Computed values

[ωB97M-V/C-PCM//B3LYP-D4] Si-Ge hydrolysis step in acidic wet etching of SiGe (modeled by the Si(OH)₃-GeH₃ cluster) with aqueous H₃O⁺, 3 additional explicit H₂O, etchant at 1 mol L⁻¹, associative reaction path (remark: this method missed its lab check; in ωB97M-V/SMD it lies below a neighboring minimum, so is no barrier from that side; probably too high, as the hydronium must stay beside the bond): Gibbs free energy of TS3 (3 H transfers) relative to the separated reactants at 25 °C = 111.2 kJ mol⁻¹
[r2SCAN ΔSCF on r2SCAN+rVV10 geometries] bare Co(0001) slab, surface Co atom (bonded to H and 9 Co, and to B of the adsorbate; 0.1 Å above the adsorbate-free surface's top heavy atom; one of 2 alike) beside the adsorbed product of the step B2H6 → H* + B2H5* (B2H6 dissociates at its B-H bond), coverage = 1.19/nm2 (remark: its lab check passed, but had no case like this; its calibration, in a metal, may not carry over; the product may have lower forms; about the mean of a spin-split line): binding energy of the Co 2p3/2 photoemission line (zero at the Fermi level, calibrated using one measured line) = 778.37 eV
[r2SCAN+rVV10] (0001) surface of α-quartz SiO₂ bearing 9.7 geminal silanols per nm², band of the Si-O stretch of OH bonded to Si (2 modes per cell) at the reacting site before the step O-H* + HfCl4 → O-HfCl3* + HCl, 1.4 nm² surface cell (remark: such values missed their lab check in r2SCAN+rVV10): intensity-weighted average harmonic wavenumber = 938 cm^-1, ω_harm (D in place of H) = 942 cm^-1
[HSE06] stibnite antimony trisulfide [Pnma, orthorhombic], Co substituting for Sb, 4c Wyckoff site, 5 S neighbors, mean distance 2.70 Å (remark: this charge state isn't settled): Co–S nearest-neighbour bond length for charge -4 = 2.38 angstrom, cobalt displacement from the lattice site in the -4 charge state = 0.39 angstrom
[r2SCAN+rVV10//rev-vdW-DF2] surface step Rh(CH₂CHCH₂)₃* + O* → Rh(CH₂CHCH₂)₂(CH₂CHCH)* + OH* on the (100) face of rhodium (remark: this method puts whole depositions too far uphill; a bond is so stretched that an adsorbate may be little more than its pieces): surface reaction energy ΔE, each adsorbate in its own cell = -0.59 eV
[B3LYP-D4/C-PCM] third transition state in the aqueous cleavage of the B-O bond of B(OH)2-OSi(OH)3 (a cluster model of borosilicate glass) by OH⁻, 2 further explicit waters, etchant at 1 mol/L, associative path; at this point: B-O breaks: B–O_LG distance (LG: leaving group) = 2.155 angstrom, magnitude of the imaginary vibrational frequency = 184 cm^-1
[DD-PBE0 + transition-state theory with r2SCAN prefactors] hydrogen interstitial defect in a-In-Sn-O, In/Sn = 9/1, sample average (remark: a learned potential made the glass; the activation energy is too high, to judge by measurements on In-Ga-Zn oxides): trap-limited defect diffusivity at 100 °C as log10(D in cm²/s), EF at the CBM, trapping in charge state -1 = -17.3, trap-limited defect diffusivity at 200 °C as log10(D in cm²/s), EF at the CBM, trapping in charge state -1 = -14.0, trap-limited defect diffusivity at 300 °C as log10(D in cm²/s), EF at the CBM, trapping in charge state -1 = -11.8, trap-limited defect diffusivity at 400 °C as log10(D in cm²/s), EF at the CBM, trapping in charge state -1 = -10.3
[r2SCAN] non-crystalline In-Ga oxide of metal composition In:Ga = 1:5, Ga atom (bonded to 5 O; to 4 O without the defect; 3.27 Å from the defect) at interstitial H (charge -1; as a hydroxyl; nearest metals Ga at 2.6 Å, In at 2.7 Å, Ga at 2.8 Å, Ga at 2.9 Å and Ga at 3.2 Å) (remark: such values missed their lab check; a learned potential made the glass; metals trap two of the electrons, and in HSE06 such forms are almost never as stable as charge +1; includes a lasting rearrangement of the glass): ⁷¹Ga quadrupolar coupling constant C_Q = -16.8 MHz, EFG tensor asymmetry = 0.69
[HISS] a Si dangling bond (backed by two Si and one Ge) near the interface of SiO2 on Si0.5Ge0.5(001) strained to Si, 0.8 Å into the Si0.5Ge0.5 from interface 2, total charge 0, reaction: Si• + HF → Si-F + H (remark: one path at one site in one model; the bonds that change differ from those named; not checked against measurements): reaction energy for infinitely separated reactants and products = 0.32 eV
[HSE06] complex of one oxygen vacancy and 2 hydrogen atoms near the interface of Al₂O₃ on Ge(001), 0.4 Å inside the amorphous Al₂O₃ layer from interface 1, the top (001) Ge face (remark: one site in one model): spin-only total magnetic moment of the supercell, charge state +1 = 1 μB, Hirshfeld spin moment of the Ge atom carrying the most spin, charge state +1 = 0.42 μB
[rev-vdW-DF2//r2SCAN+rVV10] Ru(0001) with 4.0 O per nm² on its terrace, etch step *RuO3 + *O → RuO4(g) (the Ru is an adatom, and takes O from the terrace), 1.01 nm² cell (remark: not checked against measurements; a lower path may exist; a structure isn't fully relaxed; other bonds change too; the saddle may be that of another motion): activation barrier = 0.88 eV, reverse barrier from an intermediate = 0.27 eV
[r2SCAN] interstitial O near the interface of amorphous Al2O3 on amorphous InGa3Zn2O8, 6.9 Å into the amorphous InGa3Zn2O8 from interface 2, bonded to 2 O at charge +2, bonded to 1 Ga + 2 In at charge -2, Fermi level at the VBM of amorphous InGa3Zn2O8, against O2 molecules (remark: one site in one model; includes a wider rearrangement of the stack; the defect moves or rebonds away from this site; its depth differs with its charge; not checked against measurements): formation energy of the defect with charge q = -2 = 2.43 eV
[PBEsol ΔSCF on r2SCAN+rVV10 geometries] Mo(110)-(2×1)-O (θ = 1/2, 3-fold hollow sites), C atom (in C13H17HfO; bonded to 3 H and C; 3.0 Å above the adsorbate-free surface's top heavy atom) of reacted Hf(MeCp)2Me(OMe) (split into C13H17HfO (on Mo and O) and CH3 (on Mo)), coverage = 0.55/nm2 (remark: not checked against measurements; other products may be lower): core-level C 1s binding-energy shift (relative to C bonded to 3 H and C in gaseous Hf(MeCp)2Me(OMe), after adding the adsorbate-free surface's work function) = -0.30 eV
[DD-PBE0 on HSE06 geometries] diamond (carbon), defect pair of a Mg substitutional and an Al substitutional, q = 0, S = 1/2, approximate Cs symmetry: total spin population on the Al atoms = 0.04 electrons, total spin population on the C atoms = 0.95 electrons, total spin population on the Mg atoms = 0.01 electrons
[HSE06] rock-salt magnesium oxide, Ni interstitial migration, path: the lowest for long-range travel, charge +2 (remark: a rival form or path lies close; the supercell may bias an open shell's anisotropy; not checked against measurements): lowest principal value of the elastic dipole difference, saddle point minus orientation-averaged ground state (positive = expansive) = -17.3 eV, intermediate principal value of the saddle-point elastic dipole tensor relative to the orientation-averaged ground state (positive = expansive) = 8.7 eV, largest eigenvalue of ΔPij = Pij(saddle) − ⟨Pij(ground state)⟩ averaged over orientations (positive for lattice expansion) = 9.9 eV
[HSE06] HZO [Pc, monoclinic], defect pair of a vacant O site and Y substituting for Zr, at an O site coordinated by 1 Hf and 2 Zr (mean distance 2.11 Å), magnetic moment 0 μB in charge state -1 and 1 μB in charge state -2, metastable configuration in charge state -1 (remark: one charge is never the lowest (negative U); the pair isn't bound at some charges): ε(−/2−) − Ev = 5.32 eV, Ec − ε(−/2−) = 0.30 eV
[rev-vdW-DF2] CH₃CH₂CH₂N(CH₃)CH₃(ads) on Ni₂Al₃(101̄1) with Al termination: ΔE_ZPE,ads = 0.06 eV, net adsorbate charge (Bader partitioning of the electron density) = -0.17 e, Δφ on adsorption at 1.21 nm² per adsorbate = -0.95 eV, highest harmonic vibrational frequency of the adsorbate = 3018 cm^-1
[ωB97X-D3(BJ)] the reactant complex of the gas-phase protolysis NiCl2 + PH3 → Ni(PH2)Cl + HCl, triplet: Ni-Cl internuclear distance for the bond broken in going from reactants to products = 2.13 angstrom, bond order (Mayer) of the Ni–Cl bond broken on going from reactants to products = 0.97, H-P internuclear distance for the bond broken in going from reactants to products = 1.41 angstrom, bond order (Mayer) of the H–P bond broken on going from reactants to products = 0.96, nickel–phosphorus distance for the bond that the reaction forms = 2.32 angstrom, Mayer bond order of the Ni–P bond formed in the reaction = 0.66
[r2SCAN+rVV10] one CO molecule on free-standing monolayer h-BN with a 16-atom hole (four rings, fused as in pyrene) whose 10 rim atoms each carry one H, the relaxed defect's two sides differ, and one is called the upper (remark: r2SCAN+rVV10 missed its lab check on the few such cases measured): upper-side physisorption binding energy, negative if binding is favourable = -0.142 eV, barrier to pass through the sheet from the upper-side physisorption well = 0.033 eV
[rev-vdW-DF2] splitting of surface-bound SiH₂I₂ into adsorbed SiHI₂ and one hydrogen adatom on the silicon-terminated (111) face of CoSi₂ precovered with 5.4 cobalt atoms per square nanometer, supercell area of 1.12 nm² (remark: not checked against measurements; an adsorbed state may be short-lived; it may split as it lands): surface reaction energy ΔE, each adsorbate in its own cell = -0.68 eV
[HSE06] Zr_Mo–H_ad defect pair in a free-standing trigonal-prismatic (2H) MoSe₂ monolayer (remark: the same atoms are lower as another defect; a lower bound, as the guest's own compounds aren't counted; not checked against measurements): E_f(q = 0) (Mo-rich, Zr from hcp Zr, H from H₂ gas) = -0.27 eV, E_f(q = 0) (Se-rich, Zr from hcp Zr, H from H₂ gas) = -2.58 eV
[DD-r2SCAN] hafnium oxide [Pca2₁, orthorhombic], N substituting for O, 3-fold Hf-coordinated O site, mean distance 2.10 Å, total magnetic moment 1 μB for q = 0 and 0 μB for q = -1, metastable configuration for q = -1 (remark: such values missed their lab check): E(q = 0, Req of q = -1) − E(q = 0, Req of q = 0) = 1.26 eV, dimensionless Huang–Rhys coupling constant S for the defect relaxing in charge state 0 from its charge -1 geometry = 36, effective vibrational energy ħΩ of the charge 0 state along the 0/-1 configuration coordinate = 29 meV, E(q = -1, Req of q = 0) − E(q = -1, Req of q = -1) = 1.26 eV, dimensionless Huang–Rhys coupling constant S for the defect relaxing in charge state -1 from its charge 0 geometry = 35, effective vibrational energy ħΩ of the charge -1 state along the 0/-1 configuration coordinate = 31 meV
[r2SCAN] baddeleyite (zirconia), defect pair of Nb substituting for Zr and Mg substituting for Zr, lowest formation energy configuration for each q (remark: not checked against measurements): Ω_rel for q = -1 with EF at the valence-band maximum = -3.3 Å^3, defect relaxation volume in charge state -1 at EF = E_CBM = -3.4 Å^3, biaxial strain coefficient of the formation energy ((001) plane, tensile strain positive) in charge state -1, Fermi energy at the valence-band maximum = 71 meV/%, dE_f/dε (uniaxial stress ∥ [100], tensile ε > 0, q = -1, EF = E_VBM) = -17 meV/%
[r2SCAN+rVV10 on r2SCAN geometries] β-Si₃N₄ (0001) face with 6.0 F/nm² plus 6.0 NH/nm², recoil ejection of SiF from the surface, kick 50° from the outward normal at a random open azimuth to the group SiF as a whole, which has 3 Si-N bonds to the surface and whose Si lies 1.28 Å below the highest atom, 1.50 nm² cell at 0 K (remark: not checked against measurements): energy to remove a neutral SiF fragment to infinity without any relaxation = 13.46 eV
[r2SCAN-D4//ωB97X-D3(BJ)] the gas-phase protolysis Al(CH3CH(CH3)O)(CH3)2 + CH3C(O)OH → Al(CH3CH(CH3)O)(CH3C(O)O)(CH3) + CH4: 298 K reaction enthalpy = -217.9 kJ mol⁻¹
[r2SCAN] amorphous oxide with a metal composition of In:Ga:Zn = 2:1:2, Zn atom (bonded to 4 O at 1.96 to 2.12 Å), defect-free, melt-quenched sample 7 (remark: such values missed their lab check; a learned potential made the glass): electric quadrupole interaction constant C_Q(⁶⁷Zn) = -18.6 MHz, EFG tensor asymmetry = 0.87
[rev-vdW-DF2] F at a subsurface interstitial site of the Ni/Si-terminated NiSi(010) surface, cell axes ordered b < a < c, 10.4 atoms/nm² of F (6 per cell), weakest-bound adatom at its most stable site no deeper than 2.15 Å, remaining adatoms on the surface (remark: a whole plane shifted sideways, so it may depend on the slab's size; metastable, as a structure with a displaced host atom lies lower): greatest distance moved by a host atom under the combined influence of the cell's F atoms = 1.25 angstrom, host-lattice strain energy per cell due to all F atoms = 2.35 eV
[r2SCAN+rVV10] slab model of the orthorhombic Pca21 Hf₀.₅Zr₀.₅O₂ (111) surface (free-standing, 6 cation layers), polar axis c, Hf and Zr in alternate planes, with 1 × (OH⁻ added on the positive face and H⁺ added on the negative face), doped with 1 Sr for Hf and 1 O vacancy per 45 Å² cell, dopants in the outermost cation layer at the polarization's positive face (remark: not checked against measurements; includes a lasting rearrangement of the host): mean effective coordination number (ECoN) of Sr = 6.6, average bond length around strontium = 2.508 angstrom, average net Bader charge per Sr atom = 1.63 e, minimum Sr–oxygen vacancy separation = 3.43 angstrom, mean bond-vector change far from the dopant atoms = 0.00 angstrom
[r2SCAN with HSE06 band edges + a hydrogenic model with r2SCAN's band mass] InAl₃As₄ [P4̄3m, cubic], interstitial Li atom, alloy with ordered site occupancies, growth conditions best suited to forming the defect, μ_Li − μ_Li(elemental) = -0.92 eV (remark: a lower state may be missing; not checked against measurements): formation energy at the VBM for charge state 0 = 1.48 eV
[RPBE//rev-vdW-DF2] surface step Pt(CH₂CHCH₂)* + O* → Pt(CH₂CHCH)* + OH* on the (111) face of platinum (remark: this method puts whole depositions too far uphill): surface reaction energy ΔE, each adsorbate in its own cell = 0.47 eV
[r2SCAN+rVV10] a shorted capacitor of polar (Pca21) Hf0.5Zr0.5O2 (111) between Ru(0001) electrodes, 6 cation planes thick, ordered alloy, hcp Ru strained to fit the film, abrupt single-domain model, polarization counted from cubic fluorite, with Sc in place of all the outermost cations and 1/2 O removed for each outermost cation at its top interface, polarized away from the top interface (remark: not checked against measurements): polarisation along the film normal at mid-thickness as a proportion of its bulk value = 93 %
[DD-RSH-CAM] galena (lead sulfide), interstitial As atom (remark: a lower state may be missing; a further charge may be stable; this method missed its lab check): lowest stable charge state = -1 e